Simulation summary

bare (10-10) surface of wurtzite ZnO, etch step SF4(g) → F (on 2 Zn) + SF3 (on 1 O) (SF4 breaking its S-F bond), in-plane cell area of 1.34 nm² by r²SCAN+rVV10 (remark: charges from the smooth valence density) -> total Bader charge of the atoms that came from the gas (with the products adsorbed) -0.28 e
clean La2O3(0001) (hexagonal polymorph), etch step SOCl2(g) → Cl (on 2 La) + SOCl (on 1 La and 1 O), with the surface's La-O formed (SOCl2 breaking its S-Cl bond), in-plane cell area of 1.20 nm² by r²SCAN+rVV10 (remark: the saddle covers only a later part of the step; charges from the smooth valence density) -> total Bader charge of the atoms that came from the gas (at the transition state) -0.37 e
bare (110) face of AlAs, reaction PH2C(CH3)3(g) → PHC(CH3)3* + H* (dissociative adsorption; PHC(CH3)3 goes to the Al atom and H to the As atom) at two bonded surface atoms (bare Al and bare As), simulation cell of area 1.36 nm² by r²SCAN+rVV10 (remark: charges from the smooth valence density) -> total Bader charge of the atoms that came from the gas (at the transition state) -0.45 e, total Bader charge of the atoms that came from the gas (with the products adsorbed) -0.84 e
pristine (110) facet of rutile-phase GeO2, etch step ClF3(g) → ClF2 (on 1 O) + F (on 1 Ge) (ClF3 breaking its Cl-F bond), in-plane cell area of 1.07 nm² by r²SCAN+rVV10 (remark: sensitive to the slab's thickness; charges from the smooth valence density) -> total Bader charge of the atoms that came from the gas (with the products adsorbed) -0.23 e
bare amorphous Al2O3, etch step COF2(g) → COF (on 1 Al and 1 O) + F (on 1 Al), with the surface's O-Al parted (COF2 breaking its C-F bond), 1.11 nm² cell by r²SCAN+rVV10 (remark: one patch of a glass that a learned potential made; charges from the smooth valence density) -> total Bader charge of the atoms that came from the gas (with the products adsorbed) -0.36 e
otherwise hydrogen-covered (11-20) face of 4H-SiC, reaction SiH2(g) + CH3* → CH2(SiH3)* (insertion in a surface bond) at a surface Si atom, H adsorbed on a neighboring C atom, simulation cell of 1.07 nm² by r²SCAN+rVV10 (remark: charges from the smooth valence density) -> total Bader charge of the atoms that came from the gas (at the transition state) 0.47 e, total Bader charge of the atoms that came from the gas (with the products adsorbed) 1.33 e
clean AlN(10-10), reaction PH3(g) → PH2* + H* (dissociative adsorption; PH2 goes to the Al atom and H to the N atom) at two bonded surface atoms (bare Al and bare N), 1.23 nm² cell by r²SCAN+rVV10 (remark: charges from the smooth valence density) -> total Bader charge of the atoms that came from the gas (at the transition state) -0.21 e, total Bader charge of the atoms that came from the gas (with the products adsorbed) -0.33 e
clean GaP (001) 2×4 mixed-dimer structure, reaction Sb(CH3)3(g) → Sb(CH3)2* + CH3* (dissociative adsorption; Sb(CH3)2 goes to the P atom and CH3 to the Ga atom) at the two atoms of one dimer (bare Ga and bare P), simulation cell of area 2.36 nm² by r²SCAN+rVV10 (remark: charges from the smooth valence density) -> total Bader charge of the atoms that came from the gas (at the transition state) 0.08 e, total Bader charge of the atoms that came from the gas (with the products adsorbed) -0.07 e